Computed values

WC gives ZrTi3NbN5 (I4mm, #107) (+2.4% biaxial strain parallel to (001)) a DOS within ~0.2 eV of E_F of 0.438 states/eV per atom.
DFT-LDA predicts that Pb6SiC5 (Cm, #8) (remark: doubtful: it includes the strain energy of another functional's geometry) has a ΔH_f of 1.20 eV/atom.
SevenNet-l3i5 (machine-learned potential) gives IrCu (R-3m, #166) a compression modulus of 244 GPa.
PET-MAD-S 1.6+D3(BJ) (machine-learned potential) predicts that InAl2GaS6 (R3, #146) (+2.4% biaxial strain parallel to (11-20)) has an energy relative to the unstrained structure of 10.89 meV atom⁻¹ and a mean biaxial stress (tension positive) of 3.795 GPa.